Computed values

crystal & symmetry & theory & result & measured \\
\hline
O1 Te1 & #4 & r2SCAN+rVV10 & density 5.70 g/cm³; energy above competing phases 25 meV/atom; cohesive energy 3.49 eV/atom & O1 Te1 (amorphous): density 5.68 g/cm³ \\
Cu2 Hf1 Nb1 & #49 & r2SCAN & density 10.56 g/cm³; energy above competing phases 47 meV/atom; cohesive energy 5.23 eV/atom; states at Fermi level 0.59 per eV per atom & - \\
InSbSe & Pm & r2SCAN+rVV10 & density 5.23 g/cm³; energy above competing phases 29 meV/atom; cohesive energy 3.12 eV/atom & - \\
Ga2 Ni1 S5 Sc1 & #156 & r2SCAN+rVV10 & density 3.77 g/cm³; energy above competing phases 43 meV/atom; cohesive energy 4.50 eV/atom; states at Fermi level 0.04 per eV per atom & - \\
Mg3 Mo1 N4 & #12 & r2SCAN & density 4.67 g/cm³; energy above competing phases 162 meV/atom; cohesive energy 4.58 eV/atom; states at Fermi level 0.04 per eV per atom & - \\
In2 N4 Zn3 & #160 & r2SCAN & density 6.26 g/cm³; cohesive energy 3.18 eV/atom; states at Fermi level 0.035 per eV per atom & - \\
B1 Fe1 Re2 & #194 & r2SCAN & density 15.02 g/cm³; energy above competing phases 192 meV/atom; cohesive energy 6.50 eV/atom; states at Fermi level 0.48 per eV per atom & - \\
B1 Ge1 O5 Sc1 & #67 & r2SCAN & density 4.23 g/cm³; energy above competing phases 154 meV/atom; cohesive energy 6.11 eV/atom & - \\
C1 F1 Ga1 O3 & #13 & r2SCAN+rVV10 & density 4.24 g/cm³; energy above competing phases -12 meV/atom; cohesive energy 5.32 eV/atom & - \\
Cm6NiSb2 & P-62m & r2SCAN & density 11.70 g/cm³; energy above competing phases -8 meV/atom; cohesive energy 4.26 eV/atom; states at Fermi level 0.62 per eV per atom & - \\
Ge1 O4 Sn2 & #7 & r2SCAN+rVV10 & density 5.85 g/cm³; cohesive energy 4.81 eV/atom & - \\
Mo5 N6 & #193 & r2SCAN & density 8.17 g/cm³; cohesive energy 5.77 eV/atom; states at Fermi level 0.083 per eV per atom & - \\
Cr2 Se6 Zn1 Zr1 & #164 & r2SCAN+rVV10 & density 5.67 g/cm³; energy above competing phases 112 meV/atom; cohesive energy 4.10 eV/atom & - \\
Mg1 Mn1 O2 & #122 & r2SCAN+U & density 3.69 g/cm³; energy above competing phases 72 meV/atom & - \\
Na1 O3 Sb1 & #46 & r2SCAN & density 3.69 g/cm³; energy above competing phases 357 meV/atom; cohesive energy 3.86 eV/atom & Na1 O3 Sb1 (brizziite, R-3): density 4.82 g/cm³ (specific gravity) \\
Ni2SiO5 & Pm & r2SCAN+U & density 4.05 g/cm³; energy above competing phases 33 meV/atom & - \\
ZnFeO2 & Cm & r2SCAN+U & density 5.25 g/cm³; energy above competing phases 49 meV/atom & - \\
N3 Pt1 V4 & #194 & r2SCAN & density 9.09 g/cm³; energy above competing phases 147 meV/atom; cohesive energy 5.88 eV/atom; states at Fermi level 0.59 per eV per atom & - \\
Si1 Ti3 & #86 & r2SCAN & density 4.35 g/cm³; cohesive energy 5.21 eV/atom; states at Fermi level 0.693 per eV per atom & - \\
S4 Sn1 Te1 & #164 & r2SCAN+rVV10 & density 4.35 g/cm³; energy above competing phases 51 meV/atom; cohesive energy 3.26 eV/atom & - \\
alpha-PbO2-type GeO$_2$ & - & r2SCAN+U & density 6.35 g/cm³ & GeO2 (phase not stated): density 4.25 g/cm³ \\
Cu1 Mo1 N4 Zr2 & #1 & r2SCAN & density 6.71 g/cm³; energy above competing phases 94 meV/atom; cohesive energy 6.13 eV/atom; states at Fermi level 0.15 per eV per atom & - \\
Al1 Cd1 F7 Sr1 & #56 & r2SCAN & density 4.78 g/cm³; energy above competing phases 8 meV/atom; cohesive energy 4.84 eV/atom & - \\
Ga1 Mn1 Si1 & #139 & r2SCAN & density 6.00 g/cm³; energy above competing phases 65 meV/atom; cohesive energy 3.74 eV/atom; states at Fermi level 0.29 per eV per atom & - \\
Al1 Mg1 Ni2 & #225 & PBEsol & density 5.60 g/cm³; energy above competing phases 43 meV/atom; states at Fermi level 0.53 per eV per atom & - \\
Ni2Pd3 & I4/mmm & r2SCAN & density 10.81 g/cm³; cohesive energy 4.32 eV/atom; states at Fermi level 0.832 per eV per atom & - \\
Ca1 Mo1 Na2 O4 & #31 & r2SCAN & density 3.54 g/cm³; energy above competing phases 137 meV/atom; cohesive energy 4.83 eV/atom & - \\
La2 S6 Ti1 W1 & #2 & r2SCAN+rVV10 & density 5.58 g/cm³; energy above competing phases 67 meV/atom; cohesive energy 5.85 eV/atom; states at Fermi level 0.15 per eV per atom & - \\
Fe5 O7 & #8 & r2SCAN+U & density 5.54 g/cm³; energy above competing phases 126 meV/atom & - \\
Y2MoO5 & C2/m & r2SCAN & density 5.54 g/cm³; energy above competing phases 46 meV/atom; cohesive energy 6.73 eV/atom & - \\
Cu1 F5 Mg3 Sb1 & #4 & r2SCAN+rVV10 & density 4.46 g/cm³; energy above competing phases 59 meV/atom; cohesive energy 4.58 eV/atom; states at Fermi level 0.06 per eV per atom & - \\
Si1 W4 & #87 & r2SCAN & density 16.75 g/cm³; energy above competing phases 127 meV/atom; cohesive energy 7.28 eV/atom; states at Fermi level 0.27 per eV per atom & - \\